Calculations on C16H8N2 (P-1) with optB86b-vdW (remark: doubtful: it includes the strain energy of another functional's geometry) yield a formation enthalpy of 0.09 eV per atom.

Calculations on Pb2MgSbP (Cmc2_1, no. 36) with PBEsol yield a calculated lowest direct band-gap energy E_dir of 0.496 eV.

Calculations on Al5MoRh4 (P4/mmm, no. 123) (constrained to the Ti5MoRh4 lattice) with SCAN yield a DOS within ~0.2 eV of EF of 0.473 states/eV per atom, a spin polarisation in the vicinity of the Fermi level of 19.46 % and a largest single-site spin moment (m_max) of 1.112 Bohr magnetons.

Calculations on NaLiCrO4 (I-4, no. 82) with GW (G0W0 from HSE06) yield a calculated lowest direct band-gap energy E_dir of 6.798 eV.